Simulation summary

* BaAg$_2$SnS$_4$ (space group #23), (011) slab: r²SCAN surface formation energy 0.42 J m⁻²
* PbMg$_3$Zn$_{12}$Te$_{16}$ (space group #119), (116) slab: r²SCAN surface formation energy 0.41 J m⁻²